amorphous GaZnO_x (Ga/Zn = 2/1), Zn atom (with a share of the trapped electrons; neighbours O at 2.04, 2.05 and 2.07 Å; nearest metal Ga at 2.42 Å; 5.19 Å from the defect) at interstitial H (charge -1; as a hydroxyl; nearest metals Ga at 2.4 Å, Ga at 2.6 Å, Ga at 2.8 Å, Ga at 2.9 Å and Ga at 3.1 Å) by DFT (r2SCAN) (remark: not checked against measurements; a learned potential made the glass; metals trap two of the electrons; without the cell's charged background, about 0.2 eV higher per unit of positive charge; with the core hole its sign may differ) => initial-state ΔBE(Zn 1s) vs. the Zn mean in the defect-free film 0.43 eV, Zn 1s binding energy shift without final-state effects, relative to the same atom in the absence of the defect 0.26 eV
amorphous GaZnO_x (Ga/Zn = 1/2), Zn atom (bonded to 4 O; 3.85 Å from the defect) at an O vacancy (charge +2; the missing O was bonded to 1 Ga and 2 Zn; nearest metals Zn at 2.1 Å, Zn at 2.1 Å, Ga at 2.5 Å, Zn at 2.9 Å and Zn at 3.3 Å) by DFT (r2SCAN) (remark: not checked against measurements; a learned potential made the glass; includes a lasting rearrangement of the glass; without the cell's charged background, about 0.2 eV higher per unit of positive charge; with the core hole its sign may differ) => initial-state ΔBE(Zn 1s) vs. the Zn mean in the defect-free film -0.07 eV, Zn 1s binding energy shift without final-state effects, relative to the same atom in the absence of the defect 0.17 eV